At the r²SCAN level, Hf3Zr2Bi2 in C2/m shows an absolute value of eQV_zz/h at the bismuth nucleus of 225 MHz and a position of the highest-frequency peak in the bismuth NQR spectrum of 36.7 MHz.
According to r²SCAN, Ca3Au4Sn in R-3m has a density of states at the Fermi level of 0.43 per eV per atom.
At the r²SCAN level, FeRu2Ir9 in P4/mmm shows a stiffness matrix element C11 of 577 GPa, a stiffness matrix element C12 of 240 GPa, a stiffness matrix element C13 of 228 GPa, a stiffness matrix element C33 of 562 GPa, a stiffness matrix element C44 of 258 GPa and a stiffness matrix element C66 of 265 GPa.
According to r2SCAN+rVV10, Ba6Sn2NF in Fm-3m has a reflectance at 450 nm of 34 %, a reflectance at 550 nm of 38 %, a reflectance at 633 nm of 40 % and a reflectance at 650 nm of 39 %.
At the r2SCAN+rVV10 level, BaTi3Bi4 in Fmmm shows a ρλ along the worst axis of 792 ×10⁻¹⁶ Ω m².
At the r²SCAN level, Ca2ZnGe3 in P63/mmc shows an ε_2 at 0.5 eV excluding the intraband (Drude) term of 9.0, an ε_2 at 0.75 eV excluding the intraband (Drude) term of 6.5, an ε_2 at 1 eV excluding the intraband (Drude) term of 7.1, an ε_2 at 1.25 eV excluding the intraband (Drude) term of 9.8, an ε_2 at 1.5 eV excluding the intraband (Drude) term of 12 and an ε_2 at 2 eV excluding the intraband (Drude) term of 20.
According to r²SCAN, BaRuRhAs2 in I-4m2 has a cell volume per atom of 21.5 A^3/atom.
According to r²SCAN, Pb2InGaS5 in Cmc21 has a V_zz at the In nucleus of 2.69 ×10²¹ V/m², a (V_xx − V_yy)/V_zz at the In site of 0.80, an absolute value of eQV_zz/h at the indium nucleus of 50.1 MHz, a position of the highest-frequency peak in the indium NQR spectrum of 7.91 MHz, a V_zz at the Ga nucleus of -4.42 ×10²¹ V/m² and a (V_xx − V_yy)/V_zz at the Ga site of 0.36.
According to r2SCAN+rVV10, KZnInBr4 in P21/m has a ΔH_f of -1.22 eV/atom.
According to r²SCAN, La5Co2Sn in I4/mcm has an average net Bader charge per La atom of 0.98 e, an average net Bader charge per Co atom of -1.50 e and an average net Bader charge per Sn atom of -1.89 e.
At the r²SCAN level, VPd2Pt8 in C2/m shows a stiffness matrix element C44 of 110 GPa, a stiffness matrix element C55 of 69.9 GPa, a stiffness matrix element C66 of 104 GPa, a stiffness matrix element C15 of -17.6 GPa, a stiffness matrix element C25 of 2.1 GPa and a stiffness matrix element C35 of 11.1 GPa.
According to r²SCAN, Pd6AuSb2 in C2/m has a reflectance at 450 nm of 47 %, a reflectance at 550 nm of 53 %, a reflectance at 633 nm of 56 % and a reflectance at 650 nm of 57 %.
At the r2SCAN+rVV10 level, Cs2GeS4 in C2/m shows a bulk-to-shear modulus ratio of 2.00, a speed of longitudinal sound waves of 2.96 km s⁻¹, a transverse acoustic velocity of 1.62 km s⁻¹, an average speed of sound of 1.81 km s⁻¹, a θ_D of 170 K and a minimum lattice thermal conductivity of 0.34 W m-1 K-1.
According to r²SCAN, Ta4NbRu in Cmmm has a 5d-projected local density of states at the Fermi level per eV per tantalum atom of 0.52, a 4d-projected local density of states at the Fermi level per eV per niobium atom of 0.93 and a 4d-projected local density of states at the Fermi level per eV per ruthenium atom of 0.27.
According to r²SCAN, Yb2MgSi2 in P4/mbm has an average interband dielectric loss factor ε″ over the 800–2500 nm band of 23.
According to r2SCAN+rVV10, Rb2Ca2SbP in P4mm has an effective hole mass parallel to the ab plane of 2.2 m₀.